{"formula": "methylated amorphous SiO2 (a model of SiOCH), with 2.8 Si-CH3 and 1.4 OH per nm²", "case": "reaction O-H* + SiH3(NiPr2) → O-SiH2(NiPr2)* + H2 (SiH3(NiPr2) = (diisopropylamino)silane), 1.45 nm² cell", "xc": "HSE06-D3(BJ)//r2SCAN+rVV10", "remark": "r2SCAN+rVV10 missed its lab check on barriers; one patch of a glass that a learned potential made; the slab may have a lower form", "activation barrier (from the adsorbed state) [eV]": 1.58, "transition-state energy (relative to the separated reactants) [eV]": 0.78}
{"formula": "Si(100)-(2×1) bearing one H and one OH per dimer, with the OH groups lined up along one side of the row", "case": "etch step (*Si)2(*SiH)Si(OH) + HF(g) → (*Si)2(*SiH)SiF + H2O(g) (HF replacing OH), in-plane supercell area: 1.18 nm2", "xc": "HSE06-D3(BJ)//r2SCAN+rVV10", "remark": "r2SCAN+rVV10 missed its lab check on barriers", "activation barrier (from the adsorbed state) [eV]": 0.97, "transition-state energy (relative to the separated reactants) [eV]": 0.28, "reverse barrier (from the adsorbed products) [eV]": 0.94}